{"compound": "Mg4CdZnS6", "space_group": "P2/m", "system": "Ag substituting for Cd, 1 in 4", "method": "r2SCAN+rVV10", "net magnetic moment of the simulation cell (spin only) [μ_B]": 0.990, "largest atomic spin magnetic moment [μ_B]": 0.243}
{"compound": "orthorhombic W₂TiMoSe₈", "space_group": "Pmm2", "system": "V_Se⁰ (next to 2 Ti and 1 W), 24-atom host supercell", "method": "rVV10", "remark": "doubtful: the average over energy may be far from the value at the Fermi level itself, and can even change the other way", "mean density of states in a window of roughly ±0.4 eV centred on E_F [states/eV per atom]": 0.200}
{"compound": "tetragonal ScPd₇As₂", "space_group": "I4/mmm", "system": "V_Pd⁰ (10-fold site), 30-atom supercell, referenced to the pure elements", "method": "PET-MAD-S 1.6 (machine-learned potential)", "E_f [eV]": 0.81}
{"compound": "Au3Ag7", "space_group": "C2/m", "method": "OFR2", "mean density of states in a window of roughly ±0.2 eV centred on E_F [states/eV per atom]": 0.276}
{"compound": "tetragonal NaAg₂AsO₄", "space_group": "I-42m", "system": "(100) surface, film 12.3 angstroms in thickness", "method": "DFT-LDA", "ionization potential (IP) [eV]": 6.05}
{"compound": "tetragonal MgYPt₂", "space_group": "P4/mmm", "system": "(110) surface, film 7.3 angstroms in thickness", "method": "HSE06 hybrid DFT", "remark": "doubtful", "mean density of states in a window of roughly ±0.2 eV centred on E_F [states/eV per atom]": 0.250}
{"compound": "hexagonal Ta₂Ni₃Zn", "space_group": "P6₃/mmc", "system": "(10-10) surface, film 8.4 angstroms in thickness", "method": "SevenNet-0 (machine-learned potential)", "specific surface energy [J/m^2]": 2.03}
{"compound": "LiNi2Si", "space_group": "Fm-3m", "system": "(110) surface, 3.9 Å film", "method": "r2SCAN meta-GGA", "average nearest-neighbor distance [Å]": 2.385, "film thickness (nucleus to nucleus) [Å]": 3.452, "min. internuclear distance [Å]": 2.287}
{"compound": "Ba2WO5", "space_group": "Pnma", "system": "Fe substituting for W, 1 in 4", "method": "r2SCAN meta-GGA", "cell length a [Å]": 7.391, "unit-cell parameter b [Å]": 5.697, "cell parameter along the c axis [Å]": 11.50, "⟨d⟩ from the doped site to its 6 NNs [Å]": 1.873, "relative change in mean atomic volume [%]": -1.399}
{"compound": "Sc3Au2Cu", "space_group": "P-3m1", "system": "Hf substituting for Sc (next to 4 Au and 4 Cu), 16.7% Hf", "method": "r2SCAN meta-GGA", "mean density of states in a window of roughly ±0.4 eV centred on E_F [states/eV per atom]": 0.724}
{"compound": "Cs2AuH5", "space_group": "I4mm", "system": "(100) surface, 6.2 Å film", "method": "SevenNet-l3i5 (machine-learned potential)", "specific surface energy [J/m^2]": 0.14}
{"compound": "tetragonal Mg₄NiCu", "space_group": "P4/mcc", "method": "r2SCAN meta-GGA", "cell length a [Å]": 6.302, "cell parameter along the c axis [Å]": 5.238, "density ρ [g cm⁻³]": 3.503, "average nearest-neighbor distance [Å]": 2.622, "min. internuclear distance [Å]": 2.619}